Simulation summary

r²SCAN predicts that tetragonal ZrNiCu [I4mm, no. 107] has a modulus of rigidity of 53.4 GPa, a modulus of elasticity in tension of 143 GPa, a Poisson's ratio of 0.34, a density ρ of 8.01 g/cm³, a bulk modulus B of 150 GPa and a universal anisotropy index A^U of 0.97.